formula & case & method & remark & result \\
\hline
LaF$_3$(0001) & ligand transfer F* + AlCl(CH3)2 → CH3* + AlFCl(CH3), which hands CH3 to a top La atom (originally bonded to 9 F), 1.33 nm^2 surface supercell & transition-state theory on r2SCAN+rVV10 & this method missed its lab check on barriers; a higher saddle may lie on the way; a lower path may exist; the products lie above the transition state & log10 of the surface reaction rate constant in s⁻¹ at 150 °C, from the adsorbed state -14.0; log10 of the surface reaction rate constant in s⁻¹ at 250 °C, from the adsorbed state -9.0; log10 of the surface reaction rate constant in s⁻¹ at 350 °C, from the adsorbed state -5.6 \\
clean Si0.5Ge0.5(001)-2×1, strained to the lattice of Si (−2.0%) & reaction SiH3CH3(g) → SiH2CH3* + H* (dissociative adsorption) at the two atoms of one dimer (bare Ge and bare Ge), 2.36 nm² cell & transition-state theory on r2SCAN+rVV10 & this method missed its lab check on barriers; one random arrangement of the alloy & log10 of the surface reaction rate constant in s⁻¹, starting from the adsorbed state, at 800 °C 9.8; log10 of the surface reaction rate constant in s⁻¹, starting from the adsorbed state, at 1000 °C 10.3 \\
alpha-cristobalite SiO$_2$ (101) surface, single silanol coverage 4.9 /nm² & reaction O-Hf(NEt2)3* → O-Hf(NEt2)(NEtCHMe)* + HNEt2 (hydrogen transfer between ligands; following O-H* + Hf(NEt2)4 → O-Hf(NEt2)3* + HNEt2; the grafted Hf is bonded to one O and one OH of the surface), periodic surface cell, 1.63 nm² & transition-state theory on ωB97M-V//r2SCAN+rVV10 & not checked against measurements; the products lie above the transition state & log10 of k in 1/s for the activated step at a temperature of 100 °C -8.4; log10 of k in 1/s for the activated step at a temperature of 200 °C -3.9; log10 of k in 1/s for the activated step at a temperature of 300 °C -0.9; log10 of k in 1/s for the activated step at a temperature of 400 °C 1.2 \\
amorphous InGaZnO$_4$ with an areal OH density of 6.9 groups/nm² & reaction O-Zr(NMe2)3* + H2O → O-Zr(NMe2)2(OH)* + HNMe2 (co-reactant's ligand exchange; following O-H* + Zr(NMe2)4 → O-Zr(NMe2)3* + HNMe2; the grafted Zr is bonded to one O and one OH of the surface), periodic surface cell, 1.16 nm² & transition-state theory on r2SCAN+rVV10 & this method missed its lab check on barriers; a higher saddle may lie on the way; a lower path may exist; one patch of a glass that a learned potential made & log10 of the surface reaction rate constant in s⁻¹, starting from the adsorbed state, at 100 °C 4.4; log10 of the surface reaction rate constant in s⁻¹, starting from the adsorbed state, at 200 °C 6.2; log10 of the surface reaction rate constant in s⁻¹, starting from the adsorbed state, at 300 °C 7.4; log10 of the surface reaction rate constant in s⁻¹, starting from the adsorbed state, at 400 °C 8.2 \\
clean Si(001)-2×1 with a single Sn atom immediately beneath the site & reaction SiH2Cl2(g) → SiHCl2* + H* (dissociative adsorption) at the two atoms of one dimer (bare Si and bare Si), periodic surface cell, 2.36 nm² & transition-state theory on HSE06-D3(BJ)//r2SCAN+rVV10 & r2SCAN+rVV10 missed its lab check on barriers & log10 of the surface reaction rate constant in s⁻¹, starting from the adsorbed state, at 800 °C 11.4; log10 of the surface reaction rate constant in s⁻¹, starting from the adsorbed state, at 1000 °C 11.5 \\
Re(0001) with 1.0 Cl per nm² on its terrace & etch step *ReCl3 + *Cl → ReCl4(g) (the Re is an adatom, and takes Cl from the terrace), 1.05 nm² cell & transition-state theory on RPBE//r2SCAN+rVV10 & not checked against measurements; a higher saddle may lie on the way; the products lie above the transition state & log10 of the rate constant of the barrier-crossing step at 25 °C, with k in s⁻¹ 0.3; log10 of the rate constant of the barrier-crossing step at 250 °C, with k in s⁻¹ 5.7; log10 of the rate constant of the barrier-crossing step at 600 °C, with k in s⁻¹ 8.7 \\
otherwise H-covered Si(001)-2×1 with rebonded SB steps & reaction GeCl4(g) → GeCl3* + Cl* (dissociative adsorption) at two neighbouring rebonded atoms at a step's foot (bare Si and bare Si), 4.73 nm² cell & transition-state theory on HSE06-D3(BJ)//r2SCAN+rVV10 & r2SCAN+rVV10 missed its lab check on barriers; a lower path may exist & log10 of the surface reaction rate constant in s⁻¹, starting from the adsorbed state, at 1000 °C 12.0 \\
aminated monoclinic HfO2(001), with 3.8 bridging NH2 and 3.8 bridging OH per nm² & reaction N-H* + Hf(NMe2)4 → N-Hf(NMe2)3* + HNMe2 (first ligand exchange), periodic surface cell, 1.06 nm² & transition-state theory on HSE06-D3(BJ)//r2SCAN+rVV10 & r2SCAN+rVV10 missed its lab check on barriers & log10 of the surface reaction rate constant in s⁻¹, starting from the adsorbed state, at 100 °C 5.8; log10 of the surface reaction rate constant in s⁻¹, starting from the adsorbed state, at 200 °C 7.2; log10 of the surface reaction rate constant in s⁻¹, starting from the adsorbed state, at 300 °C 8.2; log10 of the surface reaction rate constant in s⁻¹, starting from the adsorbed state, at 400 °C 8.9 \\
otherwise clean Ge(001)-2×1 with an in-plane strain of +1.5% & reaction H* + H* → H2(g) (recombinative desorption) at the two atoms of one dimer (Ge-H and Ge-H), periodic surface cell, 2.64 nm² & transition-state theory on r2SCAN+rVV10 & this method missed its lab check on barriers & log10 of k in 1/s for the activated step at a temperature of 300 °C -2.6; log10 of k in 1/s for the activated step at a temperature of 400 °C -0.1; log10 of k in 1/s for the activated step at a temperature of 500 °C 1.7 \\
(0001) surface of β-Si$_3$N$_4$ terminated by NH$_2$ (6.0 nm⁻²) and NH (6.0 nm⁻²) & etch step (*N)2(*NH)Si(CH3) + HF(g) + H2O(g) → (*N)2(*NH)SiF + CH4(g) + H2O(g) (HF replacing CH3, with H2O as the proton's relay), supercell cross-section 1.50 nm² & transition-state theory on HSE06-D3(BJ)//r2SCAN+rVV10 & r2SCAN+rVV10 missed its lab check on barriers & log10 k (k in s⁻¹, reaction from the adsorbed state, 25 °C) -21.1; log10 k (k in s⁻¹, reaction from the adsorbed state, 250 °C) -6.8; log10 k (k in s⁻¹, reaction from the adsorbed state, 600 °C) 0.9 \\
hydroxylated bixbyite In$_2$O$_3$(111) surface with a bridging OH density of 3.4 nm⁻² & reaction O-ZnEt* + H2O → O-Zn(OH)* + C2H6 (co-reactant's ligand exchange; following O-H* + ZnEt2 → O-ZnEt* + C2H6; the grafted Zn is bonded to one O and one OH of the surface), periodic surface cell, 1.78 nm² & transition-state theory on r2SCAN+rVV10 & this method missed its lab check on barriers & log10 of the surface reaction rate constant in s⁻¹, starting from the adsorbed state, at 400 °C 4.6 \\
clean silicon (001) 2×1 surface under an equibiaxial in-plane strain of −3.0% & reaction P (second layer) + Si (top layer) → P (top layer) + Si (second layer) (direct exchange between the top two layers; the two bonded atoms swap places directly, with no adatom or vacancy to help), periodic surface cell, 2.22 nm² & transition-state theory on HSE06-D3(BJ)//r2SCAN+rVV10 & not checked against measurements & log10 of k in 1/s for the activated step at a temperature of 400 °C 2.5; log10 of k in 1/s for the activated step at a temperature of 600 °C 5.1; log10 of k in 1/s for the activated step at a temperature of 800 °C 6.6; log10 of k in 1/s for the activated step at a temperature of 1000 °C 7.7 \\
surface-fluorinated α-Al$_2$O$_3$(0001), 10.2 F nm⁻² & ligand transfer F* + Al(CH3)3 → CH3* + AlF(CH3)2, which hands CH3 to a top Al atom (originally bonded to 2 O and 2 F), 1.37 nm^2 surface supercell & transition-state theory on r2SCAN+rVV10 & this method missed its lab check on barriers; a higher saddle may lie on the way; the products lie above the transition state; the saddle may be that of another motion; the starting site has a lower form & log10 of the surface reaction rate constant in s⁻¹ at 150 °C, from the adsorbed state 10.5; log10 of the surface reaction rate constant in s⁻¹ at 250 °C, from the adsorbed state 11.0; log10 of the surface reaction rate constant in s⁻¹ at 350 °C, from the adsorbed state 11.3 \\
GaAs(110), with one OH on each top Ga and one H on each top As & etch step *Ga + *OH + HI(g) → *Ga-I + H2O(g) (HI turning OH into H2O), 1.35 nm^2 surface supercell & transition-state theory on HSE06-D3(BJ)//r2SCAN+rVV10 & not checked against measurements; a higher saddle may lie on the way; the saddle covers only a later part of the step; the surface is metastable, as it has a lower form & log10 of the rate constant of crossing the barrier in s⁻¹ from the start of the path, 25 °C 10.6; log10 of the rate constant of crossing the barrier in s⁻¹ from the start of the path, 250 °C 11.2; log10 of the rate constant of crossing the barrier in s⁻¹ from the start of the path, 600 °C 11.6 \\
bare Ir(111) & reaction OH* → O* + H* (ligand's decomposition on a metal; following H2O → OH* + H), 1.02 nm² cell & transition-state theory on rev-vdW-DF2//r2SCAN+rVV10 & - & log10 of k in 1/s for the activated step at a temperature of 100 °C 2.7; log10 of k in 1/s for the activated step at a temperature of 200 °C 4.9; log10 of k in 1/s for the activated step at a temperature of 300 °C 6.3; log10 of k in 1/s for the activated step at a temperature of 400 °C 7.3 \\
bare germanium (001) wafer surface, 2×1 reconstructed & reaction Sb (second layer) + Ge (top layer) → Sb (top layer) + Ge (second layer) (direct exchange between the top two layers; the two bonded atoms swap places directly, with no adatom or vacancy to help), periodic surface cell, 2.56 nm² & transition-state theory on RPBE//r2SCAN+rVV10 & not checked against measurements; a bare dimer is flat rather than buckled in some state; the reference surface relaxed to a lower form & log10 of k in 1/s for the activated step at a temperature of 300 °C 6.5; log10 of k in 1/s for the activated step at a temperature of 400 °C 7.5; log10 of k in 1/s for the activated step at a temperature of 500 °C 8.3 \\
clean Si(001)-(2×1) surface with Ge as the topmost atomic layer & reaction Bi (second layer) + Ge (top layer) → Bi (top layer) + Ge (second layer) (direct exchange between the top two layers; the two bonded atoms swap places directly, with no adatom or vacancy to help), periodic surface cell, 2.36 nm² & transition-state theory on HSE06-D3(BJ)//r2SCAN+rVV10 & not checked against measurements; its electronic state is in doubt & log10 of k in 1/s for the activated step at a temperature of 400 °C 6.8; log10 of k in 1/s for the activated step at a temperature of 600 °C 8.2; log10 of k in 1/s for the activated step at a temperature of 800 °C 9.1; log10 of k in 1/s for the activated step at a temperature of 1000 °C 9.7 \\
bare Ru(0001) & reaction H2O → OH* + H* (dissociative adsorption), 1.01 nm² cell & transition-state theory on rev-vdW-DF2//r2SCAN+rVV10 & r2SCAN+rVV10 missed its lab check on barriers & log10 of the surface reaction rate constant in s⁻¹, starting from the adsorbed state, at 300 °C 7.2; log10 of the surface reaction rate constant in s⁻¹, starting from the adsorbed state, at 400 °C 8.0 \\
AlN(10$\bar{1}$0) with NH$_2$ on every surface Al and H on every surface N, one per atom & reaction N-H* + AlMe2(OiPr) → N-AlMe(OiPr)* + CH4 (first ligand exchange), periodic surface cell, 0.93 nm² & transition-state theory on r2SCAN+rVV10 & this method missed its lab check on barriers; a higher saddle may lie on the way; other bonds change too & log10 of the surface reaction rate constant in s⁻¹, starting from the adsorbed state, at 100 °C -2.2; log10 of the surface reaction rate constant in s⁻¹, starting from the adsorbed state, at 200 °C 0.9; log10 of the surface reaction rate constant in s⁻¹, starting from the adsorbed state, at 300 °C 2.9; log10 of the surface reaction rate constant in s⁻¹, starting from the adsorbed state, at 400 °C 4.2 \\
hydroxylated MgO(111) with 13.1 bridging OH per nm² & reaction O-Mg(C5H5)* + H2O → O-Mg(OH)* + CpH (co-reactant's ligand exchange; following O-H* + MgCp2 → O-Mg(C5H5)* + CpH; the grafted Mg is bonded to one O and two OH of the surface), periodic surface cell, 0.91 nm² & transition-state theory on r2SCAN+rVV10 & this method missed its lab check on barriers; a lower path may exist; the products lie above the transition state & log10 of the surface reaction rate constant in s⁻¹, starting from the adsorbed state, at 300 °C 5.3; log10 of the surface reaction rate constant in s⁻¹, starting from the adsorbed state, at 400 °C 6.5 \\
W(110) with a terrace F coverage of 8.0 nm⁻² & etch step *WOF3 + *F → WOF4(g) (the W is an adatom, and takes F from the terrace), 1.13 nm^2 surface supercell & transition-state theory on RPBE//r2SCAN+rVV10 & not checked against measurements; the products lie above the transition state & log10 of the rate constant of the barrier-crossing step at 25 °C, with k in s⁻¹ -2.9; log10 of the rate constant of the barrier-crossing step at 250 °C, with k in s⁻¹ 3.6; log10 of the rate constant of the barrier-crossing step at 600 °C, with k in s⁻¹ 7.1 \\
Si(001)-(2×1) with all other surface sites capped by H & reaction Si2H6(g) → SiH3* + SiH3* (dissociative adsorption; SiH3 goes to the Si atom and SiH3 to the Ga atom) at the two atoms of one dimer (bare Si and bare Ga), periodic surface cell, 2.36 nm² & transition-state theory on HSE06-D3(BJ)//r2SCAN+rVV10 with a ωB97M-V cluster correction & r2SCAN+rVV10 missed its lab check on barriers & log10 of the surface reaction rate constant in s⁻¹, starting from the adsorbed state, at 800 °C 9.4; log10 of the surface reaction rate constant in s⁻¹, starting from the adsorbed state, at 1000 °C 9.9 \\
otherwise hydrogen-terminated 4H-SiC(0001) surface with steps one bilayer high & reaction SiH2(g) + CH3* → CH2(SiH3)* (insertion in a surface bond) at a surface C atom at a step's edge, H adsorbed on a neighbouring C atom, 2.62 nm² slab cell & transition-state theory on r2SCAN+rVV10 & not checked against measurements & log10 of the surface reaction rate constant in s⁻¹, starting from the adsorbed state, at 1100 °C 8.7; log10 of the surface reaction rate constant in s⁻¹, starting from the adsorbed state, at 1350 °C 9.3; log10 of the surface reaction rate constant in s⁻¹, starting from the adsorbed state, at 1600 °C 9.7 \\